Computed values

Within optB88-vdW//rev-vdW-DF2, the reaction Ru(acac)3* → Ru(acac)2* + acac* on Ru(0001) precovered with 0.6 acac per nm² (1.59 nm² cell, acac: acetylacetonate) (remark: the same calculation in rev-vdW-DF2 missed its lab check on clean surfaces' barriers; the barrier may be too high, as the path starts above the reactants' lowest state; DFT didn't follow the whole path; the clean surface's value is doubtful) is found to have a change in transition-state energy from the clean surface, with both energies relative to the gas of 0.60 eV.
gaseous TiF4(NCMe) (name: (acetonitrile)tetrafluorotitanium) was studied in r²SCAN-D4//ωB97X-D3(BJ) (remark: not checked against measurements), where its vertical IP equals 12.11 eV, its IE_ad (rearranged cation structure) equals 10.64 eV, its electron affinity at the fixed neutral geometry equals 0.37 eV, its adiabatic electron affinity for forming the anion as weakly bound fragments equals 1.15 eV and its vertical detachment energy of the anion (weakly bound fragments) equals 2.56 eV.
Within harmonic transition-state theory on rev-vdW-DF2, Al(N(CH$_{3}$)$_{2}$)Cl$_{2}$* → Al(N(CH$_{3}$)$_{2}$)Cl* + Cl* on the Al/Sc-terminated Al$_{3}$Sc(111) surface (remark: this method missed its lab check on barriers) is found to have a 200 °C forward rate constant, log10(k/s⁻¹) of 10.4, a 300 °C forward rate constant, log10(k/s⁻¹) of 10.9, a 400 °C forward rate constant, log10(k/s⁻¹) of 11.3, a log10 of the backward rate constant in site⁻¹ s⁻¹ at 300 °C and unit coverages of 9.3 and a log10 of the reaction probability per gas-surface collision at 300 °C of 0.0.
One NH3 molecule in amorphous Si$_{42}$C$_{10}$O$_{64}$ cell representing H-free SiOC with 9 at.% C (most favorable site in one cell, center to nearest glass atom 2.19 Å before insertion, shortest contact after insertion 1.98 Å for N–Si, no thermal motion) was studied in r²SCAN+rVV10 (remark: the glass is a bond-switching model; for the intact gas, which may also react with the glass), where its atoms-in-molecules (AIM) net molecular charge equals 0.06 e, its length of the molecule's longest bond equals 1.023 Å, its greatest distance moved by any atom of the glass equals 0.28 Å and its glass strain energy equals 1.16 eV.
Within B3LYP-D4/C-PCM, the second intermediate in the aqueous cleavage of the Si-N bond of Si(NHSiH3)2(OH)-NHSiH3 (a cluster model of silicon nitride) by HF with H3O⁺ (3 further explicit waters, etchant at 1 mol/L, its parts already together, associative path; at this point: adduct) is found to have a Si-N bond distance (bond to the leaving group) of 1.958 Å, a d(Si–F) of the new bond of 1.715 Å and a ∠(new bond, bond to LG) of 177 °.
gaseous Mn(allyl)⁺ (sextet, cation of: (allyl)manganese) was studied in r²SCAN-D4//ωB97X-D3(BJ) (remark: the quartet is spin-contaminated, so the true gap may differ much), where its relative electronic energy of the quartet state (sextet = 0) equals 0.27 eV.
dissociative electron capture by gaseous SiHFClI to give SiHClI⁻ and atomic fluorine was studied in CCSD(T)//ωB97X-D3(BJ) (remark: not checked against measurements), where its E$_{th}$ (thermochemical, 0 K) equals 3.92 eV.
A C dopant on an O site in m-hafnium(IV) oxide (C relaxed away from the three-coordinate oxygen site, resembling a vacancy–interstitial complex, +4 charge state, 1×10²⁰ defects per cm³, electron–phonon scattering not included, at 300 K in the relaxation time approximation) was studied in PBEsol (partly with r²SCAN force constants) + T-matrix and Boltzmann transport (remark: the same calculation in r2SCAN missed its lab check on dopants that give free carriers; the defect's scattering is probably a little low; the host's anharmonic force constants fit less well than usual), where its 50% accumulation frequency of the lattice thermal conductivity equals 2.0 THz and its mean free path below which phonons carry 50% of the heat equals 31 nm.